Simulation summary

Q: What does HSE06 give for neutral interstitial hydrogen (H<sub>i</sub>) in Ba<sub>3</sub>Se<sub>2</sub>Po (P-3m1, no. 164) (24 atoms per supercell) (remark: doubtful: the run may have ended in a false, metastable or unconverged electronic or spin state)?
A: The theoretical widest band gap in the vicinity of the Fermi level is 0.646 eV, the theoretical E<sub>gap</sub> (HOMO-LUMO) is 0.000 eV and the net spin magnetization integrated over the cell is 0.500 Bohr magnetons.

Task: estimate the HSE06 result for a neutral carbon vacancy (V<sub>C</sub>) (next to 6 Hf) in MoHf<sub>3</sub>C<sub>2</sub>Si<sub>2</sub> (P3m1, no. 156) (32 atoms per supercell).
Answer: density of states within about 0.4 eV of the Fermi energy 0.285 states/eV per atom

Task: estimate the PBEsol result for La<sub>4</sub>GeP<sub>2</sub>Se (P-1, no. 2).
Answer: cell volume per atom 27.6 A^3/atom

Q: What does r2SCAN+rVV10 give for IrNiSi (F-43m)?
A: The theoretical E<sub>gap</sub> is 0.00 eV.

Q: What does r²SCAN give for a (10-10) thin film of AlCu<sub>5</sub> (~8 Å thick ({11-20} of the parent hexagonal lattice), outermost Cu replaced by Ru)?
A: The density of states within about 0.2 eV of the Fermi energy is 0.711 states/eV per atom.

Task: estimate the PBEsol result for NiCoIn<sub>2</sub>Sb<sub>2</sub> (R3m, no. 160).
Answer: frequency of the lowest Γ-point optical mode (negative values denote imaginary frequencies) 75.94 1/cm

Task: estimate the r2SCAN+D3(BJ) result for Nb<sub>2</sub>CSTe (P3m1, no. 156).
Answer: unit-cell edge length a 3.333 Å and cell length c 9.090 Å

Task: estimate the r2SCAN+rVV10 result for Ni<sub>4</sub>Pd<sub>3</sub>Pt(100) (I4/mmm, no. 139) (t<sub>film</sub> = 9.4 Å).
Answer: density of states within about 0.2 eV of the Fermi energy 0.996 states/eV per atom, DOS spin polarization near E<sub>F</sub> -69.84 % and largest local magnetic moment (spin contribution) 1.121 Bohr magnetons

Task: estimate the HSE06 result for tin replacing indium (Sn<sub>In</sub>) (site 8 of 8) in GaIn<sub>4</sub>Mg<sub>2</sub> (P1, no. 1) (1 in every 16 substituted).
Answer: density of states within about 0.4 eV of the Fermi energy 0.364 states/eV per atom

Task: estimate the PBEsol result for gallium replacing silicon (Ga<sub>Si</sub>) in V<sub>2</sub>Si<sub>2</sub>O<sub>7</sub> (C2/m, no. 12) (1 in every 6 substituted).
Answer: density of states within about 0.4 eV of the Fermi energy 0.376 states/eV per atom, DOS spin polarization near E<sub>F</sub> 99.99 %, net spin magnetization integrated over the cell 11 Bohr magnetons and largest local magnetic moment (spin contribution) 1.511 Bohr magnetons

Task: estimate the rMS-RPBEl result for GaAuSr<sub>4</sub> (P4/mmm, no. 123).
Answer: density of states within about 0.2 eV of the Fermi energy 0.877 states/eV per atom

Q: What does PBEsol+SOC give for a N_O center (site 2 of 9) in US₂O₉ (P-1, triclinic) (doped with 2.78% nitrogen)?
A: The net spin magnetization integrated over the cell is 0.960 Bohr magnetons, the largest local magnetic moment (spin contribution) is 0.592 Bohr magnetons and the maximum on-site orbital magnetic moment (absolute value) is 0.141 Bohr magnetons.

Q: What does SevenNet-l3i5 (machine-learned potential) give for a neutral barium vacancy (V<sub>Ba</sub>) in Ga<sub>4</sub>CuPt<sub>2</sub>Ba (R-3m, no. 166) (pure-element reservoirs, 32-atom supercell)?
A: The ΔE<sub>f</sub> is 2.06 eV.

Q: What does SCAN give for lithium replacing germanium (Li<sub>Ge</sub>) in thortveitite-type scandium pyrogermanate (25% Li-doped)?
A: The net spin magnetization integrated over the cell is 3 Bohr magnetons and the largest local magnetic moment (spin contribution) is 0.655 Bohr magnetons.

Task: estimate the HSE06 result for UNa<sub>2</sub>O<sub>3</sub> (C2/m, no. 12).
Answer: largest local magnetic moment (spin contribution) 1.613 Bohr magnetons

Q: What does PBEsol give for the (110) surface of Ba2Ca3Ag2 (C2/m) (12.6 Å film)?
A: The E<sub>surf</sub> is 0.56 J/m^2.

Q: What does HSE06 give for gold replacing bismuth (Au<sub>Bi</sub>) in Bi<sub>3</sub>Pd<sub>3</sub>Sb (R-3, no. 148) (1 in every 12 substituted) (remark: doubtful: it includes the strain energy of another functional's geometry)?
A: The ΔE<sub>sub</sub> is 0.38 eV.

Task: estimate the PBEsol+DMFT result for a neutral Zr-on-V antisite in ZrVSe4 (P21) (24-atom cell).
Answer: maximum PM-phase persistent d-shell moment 1.398 Bohr magnetons and largest instantaneous d-electron local moment 2.128 Bohr magnetons

Task: estimate the MS1 result for Pt<sub>5</sub>Cr(110) (P4/mmm, no. 123) (t<sub>film</sub> = 3.8 Å).
Answer: density of states within about 0.2 eV of the Fermi energy 1.299 states/eV per atom, DOS spin polarization near E<sub>F</sub> -1.09 % and largest local magnetic moment (spin contribution) 1.400 Bohr magnetons

Task: estimate the HSE06 result for BiGaPt<sub>2</sub>Zr<sub>2</sub>(110) (I-42d, no. 122) (t<sub>film</sub> = 8.9 Å).
Answer: theoretical minimum direct band gap 0.230 eV

Task: estimate the HSE06 result for Al2B5N7 (C2).
Answer: unit-cell edge length a 8.594 Å, unit-cell parameter b 3.826 Å, cell length c 6.014 Å and lattice parameter β (conventional cell) 97.45 degrees

Q: What does r²SCAN give for Ca4YSe5 (I4/m)?
A: The cell volume per atom is 25.4 A^3/atom.

Q: What does r2SCAN+D3(BJ) give for a two-dimensional crystal of FeOCl-type zirconium nitride chloride (1L nanosheet)?
A: The VBM depth below vacuum is 6.76 eV.

Q: What does PET-MAD-S 1.6+D3(BJ) (machine-learned potential) give for AgBSe<sub>2</sub> (P-1, no. 2)?
A: The G<sub>VRH</sub> is 9.21 GPa, the aggregate Young's modulus Y (VRH) is 23.34 GPa and the Poisson's ratio (Hill) is 0.268.

Task: estimate the r2SCAN+D3(BJ) result for a neutral zirconium vacancy (V<sub>Zr</sub>) in ZrCuBr<sub>6</sub> (C2, no. 5) (32 atoms per supercell).
Answer: net spin magnetization integrated over the cell 2 Bohr magnetons and largest local magnetic moment (spin contribution) 0.479 Bohr magnetons

Q: What does PBEsol give for Mn substituting for Cu in Mg6LaCu2 (P4/mmm) (25% Mn) (remark: doubtful: the k-mesh, or the interpolation on it, may be too coarse)?
A: The density of states within about 0.4 eV of the Fermi energy is 0.585 states/eV per atom and the DOS spin polarization near E<sub>F</sub> is -10.35 %.

Q: What does r²SCAN give for a neutral lead vacancy (V<sub>Pb</sub>) (site 1 of 8) in ordered PbS<sub>0.625</sub>Se<sub>0.375</sub> (Pm, no. 6) (32 atoms per supercell)?
A: The mean outward relaxation of the nearest neighbours around the defect is 0.151 Å and the maximum displacement of a host atom from its unrelaxed position is 0.209 Å.

Task: estimate the r²SCAN result for Ta<sub>4</sub>SiSe<sub>8</sub>(001) (F-43m, no. 216) (t<sub>film</sub> = 15.5 Å).
Answer: density of states within about 0.2 eV of the Fermi energy 0.307 states/eV per atom

Q: What does HSE12s give for Ga<sub>6</sub>Zr<sub>10</sub>N (P-31m, no. 162)?
A: The density of states within about 0.4 eV of the Fermi energy is 0.635 states/eV per atom.

Task: estimate the HSEsol result for a neutral H interstitial in PtAgBi2O6 (R3) (30-atom cell) (remark: doubtful: the average over energy may be far from the value at the Fermi level itself, and can even change the other way).
Answer: density of states within about 0.4 eV of the Fermi energy 0.234 states/eV per atom

Q: What does r²SCAN give for gallium replacing cadmium (Ga<sub>Cd</sub>) in Cs<sub>2</sub>Cd<sub>2</sub>AsBi (P4mm, no. 99) (1 in every 8 substituted)?
A: The density of states within about 0.4 eV of the Fermi energy is 0.085 states/eV per atom.

Q: What does HSE06 give for In<sub>3</sub>Ti<sub>2</sub> (P4/m, no. 83)?
A: The density of states within about 0.4 eV of the Fermi energy is 0.443 states/eV per atom.